Calculated properties

With r2SCAN, we obtain for wurtzite-stannite Cu2ZnGeS4 in Pmn21 an elastic modulus c11 of 133 GPa, an elastic modulus c12 of 61.5 GPa, an elastic modulus c13 of 46.3 GPa, an elastic modulus c22 of 132 GPa, an elastic modulus c23 of 47.3 GPa and an elastic modulus c33 of 168 GPa.

Calculations on Ag3VS4 in Pmn21 with r2SCAN yield an elastic modulus c44 of 10.5 GPa, an elastic modulus c55 of 10.7 GPa and an elastic modulus c66 of 8.7 GPa.

With r2SCAN, we obtain for Ag4HgSi2S7 in Cc, no. 9 an elastic modulus c11 of 82.8 GPa, an elastic modulus c12 of 41.5 GPa, an elastic modulus c13 of 48.8 GPa, an elastic modulus c22 of 66.0 GPa, an elastic modulus c23 of 41.2 GPa and an elastic modulus c33 of 78.5 GPa.

With r²SCAN+U and HSE06, we obtain for ErFe3(BO3)4 in R32 an elastic modulus c11 of 352 GPa, an elastic modulus c12 of 184 GPa, an elastic modulus c13 of 110 GPa, an elastic modulus c33 of 225 GPa, an elastic modulus c44 of 50.1 GPa and an elastic modulus c14 of 29.0 GPa.